{"compound": "MgRh2Ni", "space_group": "I-4m2, #119", "system": "(100) face, 5.6 Å film", "method": "HSE", "remark": "doubtful: it includes the strain energy of another functional's geometry", "surface energy σ [J m⁻²]": 1.95}
{"compound": "LuInI6", "space_group": "C2", "system": "sheet, 2 layers", "method": "HSE06+D3", "mean NN distance [Å]": 2.937, "geometric thickness (center to center of the outermost atoms) [Å]": 10.65, "mean layer spacing [Å]": 7.215}
{"compound": "Ga3Al5N7As", "space_group": "Cm, #8", "system": "neutral aluminum-site vacancy (VAl) (site 5 of 5), 32-atom cell, from the pure elements", "method": "r²SCAN", "formation energy E_f [eV]": 7.33}
{"compound": "PdPtSi2", "space_group": "Pmn2_1, #31", "method": "MACE-MPA-0 (machine-learned potential)", "transverse acoustic velocity vT in polycrystalline form [km s⁻¹]": 2.555, "Debye temperature from elastic constants [K]": 346.0}
{"compound": "WMo3STe7", "space_group": "Cm", "system": "neutral Te vacancy (site 1 of 7), 24-atom cell", "method": "GAM", "theoretical E_LUMO − E_HOMO [eV]": 0.184}
{"compound": "nickel arsenide sulfide", "space_group": "Pca2_1, #29", "system": "(010) face, 11.2 Å film", "method": "HSE", "remark": "doubtful: a label or description may not fit the structure that was computed", "workfunction [eV]": 5.10}
{"compound": "alpha-ditantalum carbide", "system": "scandium at the tantalum position (ScTa), 1 in 18", "method": "r²SCAN+SOC", "density of states within about 0.4 eV of the Fermi energy [states/eV per atom]": 0.290}
{"compound": "Hf2CSn", "space_group": "R-3m, #166", "system": "yttrium at the hafnium position (YHf), 1 in 14", "method": "HSE", "density of states within about 0.4 eV of the Fermi energy [states/eV per atom]": 0.346}
{"compound": "CoPd2Ni5", "space_group": "Immm", "system": "(001) surface, 22.5 Å film", "method": "r²SCAN", "mean NN distance [Å]": 2.458, "film thickness t from the outermost nuclear positions [Å]": 21.84, "min. internuclear distance [Å]": 2.419}
{"compound": "Ca3MgIn4", "space_group": "P4/mmm, #123", "system": "(110) face, 5.3 Å film", "method": "r²SCAN", "remark": "doubtful: the cells may differ in a second way, such as a distortion that only some of them made, so their differences needn't come from the stated change", "surface energy σ [J m⁻²]": 0.60}
{"compound": "Mg3HgTe4", "space_group": "P-43m", "system": "Ga substituting for Hg, 1 in 4", "method": "r²SCAN", "lattice parameter a [Å]": 6.489, "mean dopant-site bond length (CN = 4) [Å]": 2.808, "relative variation of the volume per atom [%]": -0.104}
{"compound": "CoNi5", "space_group": "Cmmm", "method": "HSEsol", "density of states within about 0.2 eV of the Fermi energy [states/eV per atom]": 0.363, "spin polarisation near the Fermi level [%]": -46.47, "maximum site-projected spin moment [μ_B]": 2.147}
{"compound": "Rb3NaAu2BiSb", "space_group": "Pm", "method": "GGA-PBEsol", "volume per atom [Å^3/atom]": 34.4}
{"compound": "Nb5Pd4Au", "space_group": "P4/mmm, #123", "system": "(110) face, 7.9 Å film", "method": "GGA-PBEsol", "density of states within about 0.2 eV of the Fermi energy [states/eV per atom]": 1.002}
{"compound": "CaLa2Si2", "space_group": "P4/mbm, #127", "system": "neutral boron interstitial (B_i), 30-atom cell", "method": "r²SCAN", "density of states within about 0.4 eV of the Fermi energy [states/eV per atom]": 0.424}
{"compound": "FeCo5Zn2", "space_group": "I4/mmm", "system": "(100) surface, 5.9 Å film", "method": "GGA-PBEsol", "total magnetic moment per atom [Bohr magnetons per atom]": 1.26}